DFT results

At the DFT-HSE06 level, a (11-20)-oriented surface of PdNiF6 (R-3) (film 9.8 angstroms in thickness) shows an average nearest-neighbour interatomic distance of 1.902 angstrom, a separation of the film's two opposite outermost atomic planes of 10.73 angstrom and a smallest interatomic separation of 1.842 angstrom.

According to DFT-PBEsol, the neutral B(i) defect in BaRuRhP2 (I-4m2) (periodic cell with 25 atoms) has a mean density of states in a window of roughly ±0.4 eV centred on EF of 0.335 states/eV per atom.

At the r2SCAN+SOC level, the neutral V(Si) defect in Ir2PdSi2 (P4/mbm) (periodic cell with 40 atoms) shows a mean density of states in a window of roughly ±0.4 eV centred on EF of 0.378 states/eV per atom.

According to DFT-r2SCAN, a sheet of AuInTe2 has a CBM depth below vacuum of 3.86 eV.

At the DFT-r2SCAN level, CuAgB2S4 (I-4) shows a mean atomic volume of 15.1 Å3/atom.

At the DFT-r2SCAN level, a (100)-oriented surface of FePdNi (I4mm) (film 3.9 angstroms in thickness) shows a magnetic moment of 1.48 μ_B/atom.

At the DFT-HSE06 level, the Zn(Mg) defect in MgSn2 (R32) (substituted fraction x = 1/8) (remark: doubtful: it includes the strain energy of another functional's geometry) shows a substitution energy E_sub of 0.50 eV.

At the DFT-r2SCAN level, the Te(In) defect in hexagonal yttrium indium oxide (P63cm) (substituted fraction x = 1/6) (remark: doubtful) shows a net spin magnetization integrated over the cell of 0.500 Bohr magnetons and a largest atomic spin magnetic moment of 0.091 Bohr magnetons.

At the DFT-r2SCAN level, Pb substituting for Au in TiAu2 (I4/mmm) (1 in 18) shows a substitution energy E_sub of 2.10 eV.

At the DFT-PBEsol level, a (010)-oriented surface of VWMo2Si8 (Cmm2) (film 3.9 angstroms in thickness) shows a work function φ of 4.42 eV.

At the DFT-r2SCAN level, the (11-20) surface of Ga2NAs (R3m) (5.4 Å film) shows a theoretical smallest direct gap of 0.913 eV.

At the LDA+SOC level, In2B2As3Sb (P1) shows a mean density of states in a window of roughly ±0.4 eV centred on EF of 0.180 states/eV per atom.

At the DFT-HSE06 level, the neutral Cu(Au) defect in Au4Cu3In (C2/m) (supercell size: 32 atoms, reference: pure elements) (remark: doubtful: it includes the strain energy of another functional's geometry) shows a formation enthalpy of 0.20 eV.

According to rMS-RPBEl, a neutral Bi-on-Ti antisite in CuTi2Bi3 (P-4m2) (24-atom cell) has a mean density of states in a window of roughly ±0.4 eV centred on EF of 0.662 states/eV per atom.

At the BEEF-vdW level, Bi substituting for S in GdSF (P4/nmm) (1 in 8) (remark: doubtful) shows a net spin magnetization integrated over the cell of 56.56 Bohr magnetons and a largest atomic spin magnetic moment of 6.791 Bohr magnetons.

At the PBEsol+DMFT level, a (10-10)-oriented surface of Ca2RhZn3 (P63/mmc) (film 9.2 angstroms in thickness) shows a theoretical bandgap energy of 0.00 eV.

At the SOGGA level, the (001) surface of Au2Ag8In (C2/m) (18.7 Å film) shows a mean density of states in a window of roughly ±0.2 eV centred on EF of 0.281 states/eV per atom.

According to DFT-HSE06, a (11-20)-oriented surface of Mg3Pd4Al2 (P-3m1) (film 8.7 angstroms in thickness) has a work function φ of 4.20 eV.

At the HSE12s level, a (001)-oriented surface of Zr4NbC4 (I4/m) (film 7.0 angstroms in thickness) shows a work function φ of 3.62 eV.

At the DFT-PBEsol level, the (100) surface of Ca6AgGa5 (Cmmm) (7.7 Å film) (remark: doubtful: the cells may differ in a second way, such as a distortion that only some of them made, so their differences needn't come from the stated change) shows a mean density of states in a window of roughly ±0.2 eV centred on EF of 0.673 states/eV per atom.

According to PET-MAD-S 1.6 (machine-learned potential), a neutral Hf vacancy (site 2 of 2) in Hf3ZrNb2N6 (P-6m2) (48-atom cell, from the pure elements) has a formation enthalpy of 3.31 eV.

According to DFT (LDA), a (100)-oriented surface of Ti4MoIr3 (I4/mmm) (film 4.4 angstroms in thickness) has a work function φ of 4.10 eV.

According to MACE-MPA-0 (machine-learned potential), a (100)-oriented surface of MnCoSn4 (I422) (film 9.6 angstroms in thickness) has an E_surf of 0.73 J m⁻².

At the MACE-MPA-0 (machine-learned potential) level, CrP4 (C2/c) shows a ΔHf of -0.28 eV/atom.